Simulation summary

Formula, Space group, Theory, Result
TaNiPdPt, #119, r²SCAN, average Bader volume of Ta 12.4 Å^3; average Bader volume of Ni 11.7 Å^3; average Bader volume of Pd 15.2 Å^3; average Bader volume of Pt 18.1 Å^3
YRu2RhB2, #65, r²SCAN, calculated band-gap energy 0.00 eV
BaLaCuCoO5, #99, r²SCAN+U, volume per atom 13.4 Å³/atom
ScMgHf2, #99, r²SCAN, elastic modulus c11 154 GPa; elastic modulus c12 10.5 GPa; elastic modulus c13 59.2 GPa; elastic modulus c33 79.4 GPa; elastic modulus c44 67.7 GPa; elastic modulus c66 27.6 GPa
La12Ru6Bi, Im-3, r²SCAN, "L* 79; CIELAB a* 1; CIELAB b* (+ yellow, − blue) 0.00; CIELAB chroma 1"
Na2PbPaCl8, #10, r²SCAN+rVV10, energy separation to the next valence band of the same spin 1.37 eV; depth of the opposite-spin valence-band top below the VBM 1.38 eV
C32H20Co2N2O8, C2/m, r²SCAN+rVV10, elastic modulus c44 5.1 GPa; elastic modulus c55 22.5 GPa; elastic modulus c66 4.4 GPa; elastic modulus c15 -1.3 GPa; elastic modulus c25 -6.4 GPa; elastic modulus c35 12.5 GPa
Au6ZnGe, I4/mmm, HSE06, calculated band-gap energy 0.00 eV
K2MgCl4, I4/mmm, HSE06, calculated band-gap energy 6.38 eV
HfZrTiNi2Pd2As4, #6, r²SCAN, number of electrons in occupied 3d states per Ni atom 8.9; band center ε_3d − E_F of occupied Ni states -2.24 eV; number of electrons in occupied 4d states per Pd atom 9.2; band center ε_4d − E_F of occupied Pd states -3.70 eV; number of electrons in occupied 4s states per As atom 1.6; band center ε_4s − E_F of occupied As states -12.17 eV
Y8Ge3AsTe4, R-3m, r²SCAN+rVV10, reflectance at 450 nm 33 %; reflectance at 550 nm 36 %; reflectance at 633 nm 38 %; reflectance at 650 nm 38 %
YZrSb, P4/nmm, r²SCAN+rVV10, absorption cross section per unit volume of a small sphere in water from 400 to 700 nm 14 μm²/μm³; absorption cross section per unit volume of a small sphere in water from 700 to 1350 nm 7.5 μm²/μm³
LaMgMnSi2, #119, r²SCAN, Drude plasma energy ħΩ_p 3.18 eV; root mean square (RMS) electron velocity on the Fermi surface 5.28 ×10⁵ m/s; product of resistivity and mean free path 27.4 ×10⁻¹⁶ Ω m²; smallest principal plasma frequency 2.94 eV; maximum plasma frequency 3.59 eV; resistivity–mean free path product along the best axis 19.6 ×10⁻¹⁶ Ω m²
YMo6Se8, #148, r²SCAN, "ħω_p (intraband, unscreened) 1.25 eV; smallest eigenvalue of the unscreened plasma frequency tensor 0.82 eV; energy of the lowest-lying plasmon 21.32 eV; solar absorptivity of the opaque material 60 %; visible transmittance T_vis at a film thickness of 10 nm 28 %; width of the hyperbolic region 0.00 eV"
ScPd4Au3, #139, r²SCAN, "ħω_p (intraband, unscreened) 3.60 eV; smallest eigenvalue of the unscreened plasma frequency tensor 3.50 eV; −ε′/ε″ (633 nm) 0.16; solar absorptivity of the opaque material 38 %; visible transmittance T_vis at a film thickness of 10 nm 19 %; width of the hyperbolic region 0.00 eV"
Ba2Pd6BiP, #59, r²SCAN, number of electrons in occupied 5p states per Ba atom 6.0; band center ε_5p − E_F of occupied Ba states -13.40 eV; number of electrons in occupied 4d states per Pd atom 9.4; band center ε_4d − E_F of occupied Pd states -2.62 eV; number of electrons in occupied 6s states per Bi atom 1.7; band center ε_6s − E_F of occupied Bi states -11.24 eV
Zr2ON2, #139, r²SCAN, formation enthalpy -2.35 eV per atom
weberite-type La3TaO7, -, r²SCAN, K/G 1.99; longitudinal elastic wave velocity (v_l) 5.95 km s⁻¹; transverse acoustic velocity 3.26 km s⁻¹; average sound speed v_avg 3.64 km s⁻¹; T_Debye 437 K; minimal lattice thermal conductivity (k_min) 1.1 W m⁻¹ K⁻¹
NpSnCl6, #148, r²SCAN+rVV10, calculated band-gap energy 1.27 eV
Rb4SbBr, #15, r²SCAN+rVV10, formation enthalpy -0.94 eV per atom
NbCr3Ga2C2, #156, r²SCAN, net magnetic moment μ 0.19 μB/atom
NaHgAuSe2, #49, r²SCAN+rVV10 shifted to the HSE06 gap, long-wavelength limit of the optical refractive index n_∞ 2.68; ion-clamped dielectric constant 7.19; RI at 589 nm 3.04; static electronic birefringence 0.262; optical anisotropy Δn (589 nm) 0.394; energy at which direct absorption first reaches 1 per micrometre 2.32 eV
Na5Hf2F13, C2/m, r²SCAN, elastic modulus c11 85.2 GPa; elastic modulus c12 28.3 GPa; elastic modulus c13 37.3 GPa; elastic modulus c22 102 GPa; elastic modulus c23 26.5 GPa; elastic modulus c33 100 GPa
Ba2TeBr2, P-3m1, HSE06, calculated band-gap energy 3.68 eV